Simulation summary

Task: estimate the r2SCAN+rVV10//rev-vdW-DF2 result for Ir(EtCp)(CO)2 adsorbed on Ir(111) precovered with 5.6 CO per nm² (A = 1.61 nm²) (remark: the same calculation in rev-vdW-DF2 missed its lab check on clean surfaces; an adsorbate's ring lies on the surface, and has nearly left its metal; it binds differently on the clean surface).
Answer: coverage-induced change in adsorption energy from the clean surface (positive if weaker) 0.99 eV

Task: estimate the RPBE//rev-vdW-DF2 result for CH₃OH on Rh(111) precovered with C5HF6O2 (hfac) at 1.3 per nm² (1.57 nm² cell, hfac: hexafluoroacetylacetonate) (remark: the same calculation in rev-vdW-DF2 missed its lab check on clean surfaces; the clean surface's cell may differ in width).
Answer: coverage-induced change in adsorption energy from the clean surface (positive if weaker) -0.32 eV

Task: estimate the RPBE//rev-vdW-DF2 result for CHOH on the (0001) surface of ruthenium precovered with 9.8 oxygen atoms per nm² (A = 1.02 nm²) (remark: the same calculation in rev-vdW-DF2 missed its lab check on clean surfaces; an adsorbed state may be short-lived).
Answer: coverage-induced change in adsorption energy from the clean surface (positive if weaker) 0.14 eV

Task: estimate the RPBE//rev-vdW-DF2 result for Mo(PhMe)2 adsorbed on Mo(110) precovered with 9.1 O per nm² (A = 1.75 nm²) (remark: the same calculation in rev-vdW-DF2 missed its lab check on clean surfaces; includes a transfer of charge that depends on the cell, and is probably overstated; it binds differently on the clean surface).
Answer: coverage-induced change in adsorption energy from the clean surface (positive if weaker) -0.47 eV